First-principles data

1. rhombohedral PbSiF6 (lead fluorosilicate) [#166]: DFT-r2SCAN field gradient Vzz (Pb) -3.12 ×10²¹ V/m², field gradient's asymmetry (Pb) 0.00, field gradient Vzz (Si) -0.27 ×10²¹ V/m², field gradient's asymmetry (Si) 0.00, field gradient Vzz (F) 11.8 ×10²¹ V/m², field gradient's asymmetry (F) 0.47